DFT results

r²SCAN+rVV10 on rescaled r²SCAN geometries gives the B–vacancy complex in W (space group Pm-3n) (energetically most favorable W site, B adjacent to 8 W) (remark: not checked against measurements) a vacancy trapping energy of interstitial boron neglecting zero-point energy (positive when trapping is favorable) of 3.29 eV and an energy released when the vacancy captures an interstitial B atom (positive if exothermic, with r²SCAN zero-point correction) of 3.35 eV.